Simulation summary

We ran EAM (force field) on Pd3PtAg4 in C222 and found that its bulk modulus is 157 GPa.
When NbAl2 in P6/mmm is calculated with r2SCAN, the atomic volume is 16 Å³ per atom.
We ran G0W0+BSE on CaPbSeO6 in P312 and found that its binding energy of the first direct exciton is 0.575 eV and its index of refraction at 589 nm (excitons included) is 2.161.
We ran optPBE-vdW on TiRhPdAg in Pmmm and found that its near-Fermi-level density of states (DOS, window half-width ≈ 0.2 eV) is 0.404 states/eV per atom and its Fermi-surface average of v_F is 2.689 10⁵ m/s.